Calculated properties

[DLPNO-CCSD(T)/CBS//B3LYP-D4 plus ωB97M-V/SMD solvation] the aqueous reaction CH3C(O)OOH + [SiF3(SiH2BH3)]⁻ → CH3COOH + [SiF3(OSiH2BH3)]⁻, undissociated molecules at 1 mol/L in pure water, no explicit solvent (remark: checked against only a few measurements): Gibbs energy of reaction at 25 °C = -539.4 kJ/mol
[DD-r2SCAN] β-Ga2O3 (C2/m), Mg_Ga-V_Ga complex, at Ga sites with 4 O neighbors (average 1.84 Å) and 6 O neighbors (average 2.00 Å), spin moment 2 μB in the -2 charge state and 1 μB in the -3 charge state, with the -2 charge state in a metastable structure (remark: the pair isn't bound at some charges; an unsure charge correction; the host also self-traps holes; its two charges lie on unlike sites; such values missed their lab check): vertical emission energy if radiative (hole capture at charge -3) = 1.27 eV, vertical photoionization energy (hole release from charge -2) = 4.19 eV
[TASK on r2SCAN geometries] ZnO (space group P63mc) doped with 1.2×10²¹ cm⁻³ Mn (2.78% of the Zn sublattice), neutral dopants on a regular lattice, r2SCAN cell of the dopant-free crystal, SOC off (remark: not checked against measurements; the valence band edge is ill-defined): mean energy of the majority-spin Mn d level in the valence band (above the valence band edge) = -0.18 eV, bottom of the majority-spin Mn d level in the valence band (above the valence band edge) = -0.28 eV, top of the majority-spin Mn d level in the valence band (above the valence band edge) = -0.09 eV, filling of the majority-spin Mn d level in the valence band = 100 %, share on Mn of the majority-spin Mn d level in the valence band = 42 %
[rev-vdW-DF2] reaction Ir(C2H4)2(acac)* → Ir(C2H4)(acac)* + C2H4* on Ir(111) precovered with 5.6 CO per nm², 1.61 nm² cell, acac: acetylacetonate: Ir-C distance in the transition state (breaking bond) = 2.36 Å, magnitude of the transition state's imaginary frequency (rigid slab) = 141 cm-1, net Bader charge on the adsorbate in the transition state = 0.31 e, zero-point correction to the forward barrier = -0.03 eV
[PBE0-D3(BJ) on r2SCAN+rVV10 geometries] a-Si:H (10% H, H12Si108 cell), reaction Si-H + H2S → Si-SH + H2 of one molecule with one Si-H bond, low-product site with a 1.5 Å Si–H bond, target Si bound to 1 H and 3 Si, leaving H bound to 1 Si (remark: barely checked against measurements; a learned potential made the glass; some cells of the glass have a lower form; probably about 0.2 eV too low, to judge by coupled cluster on molecules): transition-state energy (relative to the free gas and the empty glass) = 1.37 eV
[PBEsol on r2SCAN+rVV10 geometries] shorted FeCAP made of (001)-oriented Pca21 Hf0.5Zr0.5O2 and W(110) electrodes, 8 cation planes thick, ordered alloy, bcc W strained to fit the film, abrupt single-domain model, polarization relative to cubic fluorite, Ti replacing the metal in the top electrode's first plane, P pointing toward the top interface (remark: the same calculation in HSE06 missed its lab check; a band edge is near the Fermi level in r2SCAN+rVV10, so carriers may spill into the film; electrons in the film probably pin an interface's barrier): electron barrier (interface that the polarization points away from) = 1.14 eV, electron barrier (interface that the polarization points toward) = 0.25 eV, hole barrier (interface that the polarization points away from) = 2.88 eV, hole barrier (interface that the polarization points toward) = 3.77 eV
[ωB97M-V/SMD//B3LYP-D4 with no outer waters] [Sc(SO4)(OH)(H2O)5] (solvent: water), pentagonal bipyramidal, singlet, ligand bound by 1 sulfuryl O; ligand, in any protonation state: sulfate: intrinsic atomic orbital charge on Sc = 1.37 e, intrinsic atomic orbital charge on the SO4 ligand = -1.52 e, mean intrinsic atomic orbital charge per water ligand = 0.13 e, intrinsic atomic orbital charge on the hydroxide ligand = -0.50 e, intrinsic atomic orbital charge on the most positive H = 0.434 e
[hybrid DFT (HSE06)] C (Fd-3m), interstitial C next to interstitial H, net spin 0 μB at charge +1 and 1 μB at charge 0 (remark: such energies were too low in their lab check): vertical emission energy if radiative (electron capture at charge +1) = 4.09 eV, vertical photoionization energy (electron release from charge 0) = 4.31 eV, vertical emission energy if radiative (hole capture at charge 0) = 0.99 eV, vertical photoionization energy (hole release from charge +1) = 1.21 eV
[DFT (PBEsol)] amorphous InGaZnO4 slab bearing 6.9 OH per square nanometer of surface, band of the antisymmetric Zn-O stretch of O bonded to Al and two Zn (mixed with the skeletal bend at Al bonded to two Cl and two O; one mode per cell) at the reacting site before the step O-H* + O-AlCl2* → (O)2AlCl* + HCl (earlier: AlCl3 monomer binds at O-H and loses Cl as HCl), cell covering 1.2 square nanometres (remark: one small patch, and a learned potential made the glass; other bonds also changed, which the equation doesn't show): mean length of the stretching bonds = 1.938 Å
[rev-vdW-DF2] Hf(HCl)Cp(NH)Cl2 adsorbed on Hf/N-terminated HfN(100) (remark: an adsorbate's ring lies on the surface, and has nearly left its metal; some starts fell apart, so it may be short-lived): shortest bond from adsorbate Hf to surface N = 2.16 Å, shortest bond from adsorbate Hf to surface Hf = 3.05 Å, shortest bond from adsorbate C to surface Hf = 2.37 Å, shortest bond from adsorbate Cl to surface Hf = 2.62 Å, shortest bond from adsorbate N to surface Hf = 2.13 Å, longest C-C bond length within the adsorbate = 1.49 Å
[HISS] regular Ge-Ge bond near the interface of GeO2 on Ge(001) after nitridation of the GeO2, with 2 H atoms added, d_int = 1.1 Å (in Ge, from interface #2) (remark: one site in one model; its rebonding leaves an atom further out short of a bond; not checked against measurements): binding energy (positive if bound) relative to 2 free H atoms (charge +1 before and after) = 5.08 eV
[HSE06 ΔSCF] Al2O3 on (001) germanium, Al atom (bonded to 4 O at 1.87 to 2.08 Å; 1.7 Å from the defect's centre; 5.1 Å into the amorphous Al2O3 from the interface) at an O vacancy (charge 0; 3.5 Å into the amorphous Al2O3 from the interface) in a stack (remark: atoms' shifts narrowly missed their lab check; one small model of the interface; the frozen core made Al's shifts 12% off in test molecules): core-level Al 2p binding-energy shift (relative to the same atom without the defect) = -0.50 eV
[RPBE on r2SCAN geometries] Li at an Ni site in a-Ni60Nb40, mean of the per-site values (remark: not checked against measurements; a learned potential made the glass; only 2 sites gave a value): substitution energy (against bulk Li and bulk Ni) = 1.06 eV
[optB88-vdW//rev-vdW-DF2] the reaction Cu(hfac)(vtms)(g) + 7 (CH3)2NNH2(g) → Cu(s) + vtms(g) + 7 CH3NCH2(g) + 3 HCN(g) + 2 CO(g) + 13/2 H2(g) + 2 N2(g) + 6 HF(g), hfac: hexafluoroacetylacetonate, vtms: vinyltrimethylsilane, SiC5H12 (remark: this method missed its lab check, putting depositions too far uphill): electronic reaction energy = 5.88 eV, reaction free energy with each gas at 1 bar (200 °C) = -10.84 eV, reaction free energy with each gas at 1 bar (300 °C) = -13.75 eV, reaction free energy with each gas at 1 bar (400 °C) = -16.70 eV
[r2SCAN+rVV10] hydroxylated monoclinic HfO2(-111), with 2.3 terminal OH and 2.3 bridging OH per nm², reaction OH* + N2H4 → NHNH2* + H2O (surface group's replacement), calculated in a cell of 1.31 square nanometers: zero-point correction to the activation barrier (from the adsorbed state) = -0.09 eV, zero-point correction to the transition-state energy (relative to the separated reactants) = 0.02 eV, zero-point correction to the adsorption energy before reaction = 0.11 eV, zero-point correction to the reaction energy (from the separated reactants to the separated products) = -0.03 eV
[PBEsol on HSE06 geometries] alpha-Al2O3 (R-3c), Os on Al's site, charge +3, spin 1, about C1 symmetry, nucleus: O with 1 Os at 1.84 Å and 3 Al at 1.94 to 2.19 Å, 1.84 Å from the atom with the most spin: isotropic ¹⁷O hyperfine coupling a = -1.17 MHz, axial ¹⁷O hyperfine coupling b (A∥ = a + 2b) = -9.65 MHz, quadrupole coupling eQVzz/h of ¹⁷O = 2.95 MHz, net spin on the atom (in its Voronoi cell) = 0.138 electrons
[HSE06 ΔSCF on r2SCAN+rVV10 geometries] bare, unpassivated (110) In0.5Ga0.5As, surface Ga atom (bonded to 3 As, and to 2 O of the adsorbate; 2.1 Å below the adsorbate-free surface's top heavy atom) beside reacted O3 (split into O2 (on As and Ga) and O (on As and Ga)), adsorbate coverage of 0.69 per nm² (remark: its lab check passed, but had no case like this; the alloy is an ordered stand-in; its calibration, in a metal, may not carry over; other products may be lower): core-level Ga 2p3/2 binding energy (from the vacuum level of the adsorbate-free surface, calibrated to one measured line) = 1122.01 eV
[RPBE] Pd at the (20-21)[1-210] symmetric tilt grain boundary in hcp Ru, one solute atom per 0.72 nm² (remark: only its sign in r2SCAN was checked against measurements): Rice-Wang change in the work of separation per solute atom (negative if embrittling) (solute at its most stable site on either fracture surface) = -0.56 eV
[LC-ωPBE-D3(BJ)/SMD//B3LYP-D4] the aqueous cleavage of the Si-N bond of Si(OPO(OH)2)(OH)2-NHSiH3 (a cluster model of nitride in phosphoric acid) by HF with H3PO4, 3 further explicit waters, etchant at 1 mol/L, its parts already together, associative path (remark: this method missed its lab check; the change with temperature is unreliable; ωB97M-V's Si-N barriers are far below those from measured etch rates): log10 of the Eyring rate per bond in s⁻¹ (80 °C, 1 mol/L of preassociated etchant) = 3.3, log10 of the Eyring rate per bond in s⁻¹ (160 °C, 1 mol/L of preassociated etchant) = 5.1
[RPBE//rev-vdW-DF2] reaction Cu(hfac)(cod)* → Cu(cyclo[CCH2CH2CHCHCH2CH2CH])(hfac)* + H* on Al-terminated θ-CuAl2(001) precovered with 21.9 Cu per nm², 1.83 nm² cell, cod: 1,5-cyclooctadiene, hfac: hexafluoroacetylacetonate (remark: the surface itself rearranges; counts from the reactant's rearranged layer; the layer is metastable; the clean surface was searched harder than the layer; it binds differently on the clean surface): energy of the transition state less that on the clean surface, both relative to the gas = 0.50 eV
[transition-state theory on r2SCAN+rVV10 with RPBE's prefactor] Sb/Ni(111) (single adatom) (remark: this method missed its lab check on barriers; only a scale, as the barrier is under 3 kT): rate per path of hopping in the easiest direction (100 °C) = 9.5e+10 s⁻¹, rate per path of hopping in the easiest direction (250 °C) = 2.1e+11 s⁻¹, rate per path of hopping in the easiest direction (400 °C) = 3.3e+11 s⁻¹
[ωB97M-V/SMD//B3LYP-D4] first intermediate in the aqueous cleavage of the Si-O bond of Si(OH)3-OSi(NH2)3 (a cluster model of silicon oxynitride) by water, 3 further explicit waters, in pure water, associative path; at this point: adduct: Si-O Wiberg bond order (bond to the leaving group) = 0.67, intrinsic atomic orbital charge on the central Si = 1.88 e, intrinsic atomic orbital charge on the leaving O = -1.01 e
[a mean-field microkinetic model on optB88-vdW//rev-vdW-DF2 (worse than guessing on published processes)] plasma-free ALD of W metal on W(110) by successive pulses of WBr5, CH3CH2I and H2, doses: 10 Pa for 2 s then 100 Pa for 10 s then 100 Pa for 10 s, with 5 s purges (remark: this model missed its lab check; depends on steps whose barriers are unknown; no growth of W, with solid C favoured; that may be false, as this functional puts deposition too far uphill): net W growth per cycle (300 °C) = 0.00 atoms/nm²
[PBEsol on HSE06 geometries] diamond cubic Si (Fd-3m), Sn on Si's site next to Te on Si's site, charge +1, spin 1/2, about C3v symmetry, nucleus: Si with 4 Si at 2.35 to 2.36 Å, 5.76 Å from the atom with the most spin, mean of 6 alike (remark: probably depends on the cell's size): net spin on the atom (in its Voronoi cell) = 0.006 electrons
[DFT (r2SCAN)] fluorinated anatase TiO2(101), with 5.2 terminal F and 5.2 bridging F per nm², recoil ejection of TiF from the surface, kick along the outward normal to the group TiF as a whole with ligands that it shared with its neighbours, which has 5 Ti-O and 1 F-Ti bonds to the surface and whose Ti lies 2.80 Å below the highest atom, 1.16 nm² cell at 0 K: mean Bader charge of the Ti bonded to it (before the kick) = 2.34 e
[DFT (PBEsol)] anatase TiO2 with 2 Y for Ti and 1 W for Ti in 16 formula units, lowest arrangement found, stress-free, space group P1, the ideal anatase cell's axes a ≤ b, single domain at 0 K and fixed strain (remark: the same calculation in r2SCAN+rVV10 missed its lab check; the cell is polar, so this may be a frozen ferroelectric's response): permittivity between fields of ±1 MV/cm (along b) = 52.1, polarization induced by 1 MV/cm (along b, in the stiffer sense) = 4.46 μC/cm², energy density stored at 1 MV/cm (along b, in the stiffer sense) = 2.21 J/cm³, polarization induced by 1 MV/cm (along b, in the softer sense) = 4.58 μC/cm², energy density stored at 1 MV/cm (along b, in the softer sense) = 2.29 J/cm³
[HISS] V_C near the interface of Al2O3 on the 4H polytype of SiC, (0001) face, in 4H-SiC, 4.0 Å from Si-face Al2O3/4H-SiC(0001) interface 1, site coordinated by 4 Si (remark: one site in one model; the same calculation in HSE06 missed its lab check): effective correlation energy U (charge +1) = 0.10 eV, effective correlation energy U (charge 0) = 1.25 eV, effective correlation energy U (charge -1) = 0.06 eV
[LAK on r2SCAN geometries] amorphous Ga-Zn oxide (Ga:Zn = 1:1), O atom (bonded to 1 Ga and 2 Zn; to 1 Ga and 3 Zn without the defect; 3.07 Å from the defect) at an O vacancy (charge +2; the missing O was bonded to 1 Ga and 3 Zn; nearest metals Ga at 2.2 Å, Zn at 2.7 Å, Zn at 2.8 Å, Zn at 2.8 Å and Zn at 3.1 Å) (remark: such values missed their lab check; a learned potential made the glass; includes a lasting rearrangement of the glass): quadrupole coupling C_Q of ¹⁷O = 3.81 MHz
[r2SCAN ΔSCF] zinc-blende InP, Cd_In-P_In complex, charge +1, atom: P with 4 P at 2.21 to 2.25 Å, part of the defect (remark: such values missed their lab check, which had only other elements; one k-point can split like atoms by about 0.3 eV): core-level P 2p binding-energy shift (relative to the perfect crystal) = 3.50 eV, initial-state part of the P 2p shift (relative to the perfect crystal) = 3.34 eV, final-state (screening) part of the P 2p shift (relative to the perfect crystal) = 0.16 eV
[r2SCAN+rVV10] amorphous SiO2 bearing 4.1 OH groups per square nanometer, C atom (in C4H10AlO; bonded to 3 H and Al) of the adsorbed product of the step O-H* + AlMe2(OiPr) → O-AlMe(OiPr)* + CH4, adsorbate coverage of 0.69 per nm² (remark: one small patch, and a learned potential made the glass; the surface is metastable, as it has a lower form; the product may have lower forms): bond length C-H = 1.09 Å, bond length C-Al = 1.93 Å, height above the adsorbate-free surface's top heavy atom = 2.1 Å
[DFT (r2SCAN)] tetragonal HfSiO4 (I41/amd), B_Si-Si_Hf complex, q = -2, point group Cs: mean distance from B to 2 O neighbours (for the defect's B) = 1.457 Å, net spin moment = 1 μB
[rev-vdW-DF2 on r2SCAN+rVV10 geometries] amorphous SiOCN containing 11 atomic percent hydrogen (modeled as Si40O40N18C10H14), reaction Si-C + CH3OH → Si-OCH3 + H-C of one molecule with one Si-C bond, at a single typical bond 1.86 Å long, where the attacked Si has 2 Si–O, 1 Si–N and 1 Si–C bonds and the leaving C has 2 C–H and 2 C–Si bonds, the reacting one at 109°, 110° and 112° to the others (remark: not checked against measurements; the glass is a bond-switching model): energy of the molecule beside the bond before it reacts (relative to the free gas and the empty glass) = -0.80 eV